DFT results

[r²SCAN+U] monoclinic Na2SrMnV2O8 [P21/c], Ti_i (remark: with one V atom pushed out of its site, with the framework broken): binding energy of a single interstitial Ti atom = 0.22 eV